Within r2SCAN+rVV10, HCOOH adsorbed on α-cristobalite SiO2(101) with 4.9 single silanols per nm² (coverage 0.61 per nm², intact) (remark: this method missed its lab check) is found to have an adsorption energy E_ads (negative = exothermic) of -0.86 eV.

CO adsorbed on Rh(111) precovered with 4.0 O per nm² (1.01 nm² cell) was studied in r2SCAN+rVV10//rev-vdW-DF2 (remark: the same calculation in rev-vdW-DF2 missed its lab check on clean surfaces; the search may have missed a lower arrangement of the layer; the slab's lower magnetic state isn't used), where its E_ads (negative if bound) equals -2.13 eV and its E_ads − E_ads(clean surface), positive if weaker equals 0.17 eV.

Within r2SCAN+rVV10, imidazole adsorbed on W(110), with half a layer of O in threefold hollows (2×1) (intact molecule, surface coverage 0.88 nm^-2) (remark: not checked against measurements; at best metastable, as a reacted form is lower in r2SCAN+rVV10) is found to have an adsorption energy E_ads (negative = exothermic) of -1.44 eV.

Hf(NEtMe)4 adsorbed on Si(100)-(2×1), with one OH and one H on each dimer, and every OH on the same side of the row (intact molecule, surface coverage 0.42 nm^-2) was studied in ωB97M-V//r2SCAN+rVV10 (remark: not checked against measurements; at best metastable, as a reacted form is lower in r2SCAN+rVV10), where its adsorption energy E_ads (negative = exothermic) equals -1.06 eV.

the Co(CH₂CHCH₂)(CO)₃/Co(0001) adsorption system was studied in optB88-vdW//rev-vdW-DF2 (remark: the same calculation in rev-vdW-DF2 missed its lab check), where its E_ads (negative if bound) equals -2.36 eV and its ΔE_form (ref. Co(s), CH₄(g), H₂O(g), H₂(g)) equals 6.38 eV.

Within optB88-vdW//rev-vdW-DF2, CH3CHCCCH2 adsorbed on Ru/Si-terminated CsCl-type RuSi(110) (remark: the same calculation in rev-vdW-DF2 missed its lab check) is found to have an E_ads (negative if bound) of -2.36 eV and a ΔE_f [CH₄(g)/H₂(g) reference] of 5.01 eV.

Within r2SCAN+rVV10, W(CO)₆ on Ru(0001) precovered with 0.25 ML O in hcp sites, (2×2) cell (intact molecule, surface coverage 0.99 nm^-2) (remark: not checked against measurements; at best metastable, as a reacted form is lower in r2SCAN+rVV10) is found to have an adsorption energy E_ads (negative = exothermic) of -3.01 eV.

CH3 adsorbed on Mo(110) precovered with 2.3 (Cp) per nm² (1.75 nm² cell) was studied in optB88-vdW//rev-vdW-DF2 (remark: the same calculation in rev-vdW-DF2 missed its lab check on clean surfaces), where its E_ads (negative if bound) equals -2.58 eV.

Al(NMe2)3 adsorbed on fluorinated α-Al2O3(0001), with 15.3 bridging F per nm² (intact molecule, surface coverage 0.73 nm^-2) was studied in RPBE-D3//r2SCAN+rVV10 (remark: not checked against measurements; counts from the monomer, though the vapour can be largely dimers), where its adsorption energy E_ads (negative = exothermic) equals -0.61 eV.

Within r2SCAN+rVV10, HNEtMe adsorbed on amorphous HfO2 with 6.7 OH per nm² (intact molecule, surface coverage 0.84 nm^-2) (remark: not checked against measurements; one small patch, and a learned potential made the glass) is found to have an adsorption energy E_ads (negative = exothermic) of -1.39 eV.

SiCl2 adsorbed on Si-terminated ZrSi2(021) (axes c < a < b) was studied in RPBE//rev-vdW-DF2 (remark: the same calculation in rev-vdW-DF2 missed its lab check), where its E_ads (negative if bound) equals -1.68 eV and its E_f [HCl(g)/SiH₄(g)/H₂(g) reference] equals -1.77 eV.

Within r2SCAN+rVV10, (3-aminopropyl)triethoxysilane adsorbed on β-Si3N4(0001) with 6.0 F and 6.0 NH per nm² (intact molecule, surface coverage 0.67 nm^-2) (remark: not checked against measurements) is found to have an adsorption energy E_ads (negative = exothermic) of -0.97 eV.

Within rev-vdW-DF2//r2SCAN+rVV10, Ru(EtCp)2 adsorbed on bare monoclinic ZrO2(-111) (intact molecule, surface coverage 0.75 nm^-2) (remark: not checked against measurements) is found to have an adsorption energy E_ads (negative = exothermic) of -0.97 eV.

Within RPBE-D3//r2SCAN+rVV10, MoO₂Cl₂ on the 2×1 Ge(100) surface, each dimer half OH- and half H-terminated, with the OH ends all on one side of the row (intact molecule, surface coverage 0.78 nm^-2) (remark: not checked against measurements) is found to have an adsorption energy E_ads (negative = exothermic) of -0.94 eV.

Within r2SCAN+rVV10, Zr(NEtMe)4 adsorbed on TiN(111), with a full layer of NH in the places of the next N (coverage 0.68 per nm², intact) (remark: not checked against measurements; an idealized termination) is found to have an adsorption energy E_ads (negative = exothermic) of -0.98 eV.

Al(N(CH3)2)2(iPr-amd) adsorbed on Al-terminated θ-CuAl2(001) (iPr-amd: N,N'-diisopropylacetamidinate) was studied in rev-vdW-DF2 (remark: this method missed its lab check), where its E_ads (negative if bound) equals -2.22 eV and its ΔE_form (ref. Al(s), CH₄(g), NH₃(g), H₂(g)) equals 6.55 eV.